First-principles data

| crystal | case | theory | remark | Hf 4f7/2 binding energy (referenced to the vacuum level of the adsorbate-free surface, calibrated to one measured line) [eV] |
|---|---|---|---|---|
| hydroxylated monoclinic HfO2 (001) facet with 7.6 μ-OH groups per nm² | surface Hf atom (bonded to 6 O, and to N of the adsorbate; 1.1 Å below the adsorbate-free surface's top heavy atom) beside the adsorbed product of the step O-Hf(C5H5)(NMe2)2* + H2O → O-Hf(C5H5)(NMe2)(OH)* + HNMe2 (earlier: HfCp(NMe2)3 binds at O-H and loses NMe2 as HNMe2), surface concentration Γ = 0.95 nm⁻² | HSE06 ΔSCF on r²SCAN+rVV10 geometries | its lab check passed, but had no case like this; its calibration, in a metal, may not carry over; the product may have lower forms; less sure for a transition metal in a compound | 21.55 |